DFT results

Sr5OSe4 (I4, no. 79) by r2SCAN+rVV10 → isochoric specific heat at 298 K 0.311 J/(g K)
Y3Mg2VS8 (R-3m, no. 166), 600 K by r²SCAN → frequency below which heat is carried (50%) 44 cm-1, frequency below which heat is carried (90%) 105 cm-1
half-Heusler CePdBi by r2SCAN+rVV10 → mean on site force constant (Ce) 116 N/m, mean on site force constant (Pd) 62 N/m, mean on site force constant (Bi) 105 N/m
Ag2ScAlTe4 (I-4, no. 82), 300 K by r2SCAN+rVV10 → cubic forces at classical thermal displacements percent of harmonic 24, four phonon percent of heat carrying phonons scattering 31, tunnelling percent of conductivity 14
AgMgCo2F8 (Amm2, no. 38) by r2SCAN+U → mean on site force constant (Ag) 188 N/m, mean on site force constant (Mg) 179 N/m, mean on site force constant (Co) 196 N/m, mean on site force constant (F) 101 N/m
Zn4In2O7 (P63/mmc, no. 194) by r²SCAN (remark: has imaginary modes) → most imaginary phonon frequency -89 cm-1, highest phonon frequency 783 cm-1, highest longitudinal phonon frequency at gamma 759 cm-1
perovskite YRuO3 by r²SCAN → highest mode slope 5.6 cm-1/GPa, highest mode Gruneisen parameter 1.74, least Gruneisen parameter of modes from 50 cm-1 0.6, bulk modulus 197 GPa
Ba2MnTe3 (Pnma) by r2SCAN+rVV10 → specific heat at 300 K 0.209 J/(g K)
defect chalcopyrite manganese selenogallate by r2SCAN and PBEsol+U → largest longitudinal e 0.07 C/m², largest longitudinal d 1.3 pC/N, largest shear d 4.3 pC/N, size of hydrostatic d 0.0 pC/N, largest longitudinal g 14.1 mV m/N, largest thickness coupling k2 0.1 %
KPaAs2 (R-3m, no. 166), 300 K by r2SCAN+rVV10 → median speed (heat carriers along the worst direction) 1.1 km/s, median lifetime (heat carriers along the worst direction) 25 ps
silver metaborate (C2/c, no. 15), n-type conduction by HSE06 + SOC → Seebeck coefficient at 600 K (doping 1e+18 per cm³) -566 μV/K, Seebeck coefficient at 600 K (doping 1e+19 per cm³) -369 μV/K, Seebeck coefficient at 600 K (doping 1e+20 per cm³) -183 μV/K, Seebeck coefficient at 600 K (doping 1e+21 per cm³) -56 μV/K
wurtzite-derived Mg2PN3, 600 K by r²SCAN → frequency below which heat is carried (50%) 113 cm-1, frequency below which heat is carried (90%) 321 cm-1
2H delafossite AuAlO2, 600 K by r²SCAN → frequency below which heat is carried in 100 nm grains (50%) 155 cm-1, frequency below which heat is carried in 100 nm grains (90%) 411 cm-1
Sr2ZnPN (P21/m, no. 11) by r²SCAN → mean phonon frequency (Sr) 126 cm-1, mean phonon frequency (Zn) 169 cm-1, mean phonon frequency (P) 222 cm-1, mean phonon frequency (N) 389 cm-1
SrV3O7 (Pnma, no. 62), 600 K by r2SCAN+U → lattice thermal conductivity 1.9 W/(m K), isotopically pure lattice thermal conductivity 1.9 W/(m K), lattice thermal conductivity in 100 nm grains 1.8 W/(m K), lattice thermal diffusivity 0.69 mm²/s, isochoric heat capacity 2.74 MJ/(m³ K), heat capacity weighted anharmonic linewidth percent of frequency 4.4
LiNbO2 (R3m) by r²SCAN → band gap's slope at 300 K (by thermal expansion) -0.03 meV/K, band gap's zero point shift (by thermal expansion) -8 meV, band gap's shift at 300 K (by thermal expansion) -12 meV
beta-tin(II) selenide by r2SCAN + SOC (remark: The undoped crystal's own electrons and holes change the coefficient by 10 μV/K or more up to 10¹⁸ per cm³ at 600 K and up to 10¹⁹ at 900 K, and the second set's often at heavier doping and lower temperature too. Those values hang on the gap, and on giving electrons and holes the same relaxation time. r2SCAN usually makes a gap too narrow. HSE06 gives these bands a gap of 0.45 eV) → undoped Seebeck coefficient with scattering by density of states (300 K) 324 μV/K, undoped Seebeck coefficient with scattering by density of states (600 K) 85 μV/K, undoped Seebeck coefficient with scattering by density of states (900 K) -12 μV/K
NdNiSi2 (Cmcm) by r²SCAN → phonon energy below which half of the resistivity at 77 K lies 15 meV
rhombohedral erbium oxide fluoride by r²SCAN → rms displacement along one axis at 298 K (Er) 0.061 Å, rms displacement along one axis at 298 K (O) 0.071 Å, rms displacement along one axis at 298 K (F) 0.086 Å
Ba3SrN2F2 (Cm, no. 8) by r²SCAN (remark: signs depend on the cell's orientation) → piezoelectric stress coefficient (e31) -0.50 C/m², piezoelectric stress coefficient (e32) -0.68 C/m², piezoelectric stress coefficient (e33) 1.49 C/m², piezoelectric stress coefficient (e35) 1.33 C/m²
Sr4Hf3SnO12 (P-1) by r²SCAN → energy above hull 0.0 meV/atom, cohesive energy 6.55 eV/atom, density 7.33 g/cm³, formation energy with spin-orbit coupling -3.363 eV/atom
CuAuGa2S4 (I-4, no. 82), mobile holes (h⁺) by r2SCAN + SOC (remark: The undoped crystal's own electrons and holes change the coefficient by 10 μV/K or more up to 10¹⁹ per cm³ at 900 K, and the second set's often at heavier doping and lower temperature too. Those values hang on the gap, and on giving electrons and holes the same relaxation time. r2SCAN usually makes a gap too narrow. HSE06 gives these bands a gap of 1.59 eV) → highest power factor over relaxation time (300 K) 11 ×10¹⁰ W/(m K² s), highest power factor over relaxation time (600 K) 33 ×10¹⁰ W/(m K² s), highest power factor over relaxation time (900 K) 50 ×10¹⁰ W/(m K² s)
BeGeP2 (I-42d, no. 122) by r²SCAN → largest Pockels coefficient 1.20 pm/V, largest n3r 35.4 pm/V, largest n3r over the permittivity along the field 3.29 pm/V
B1 caesium fluoride, mobile holes (h⁺) by HSE06 + SOC → Seebeck coefficient at 300 K (doping 1e+18 per cm³) 744 μV/K, Seebeck coefficient at 300 K (doping 1e+19 per cm³) 546 μV/K, Seebeck coefficient at 300 K (doping 1e+20 per cm³) 349 μV/K, Seebeck coefficient at 300 K (doping 1e+21 per cm³) 165 μV/K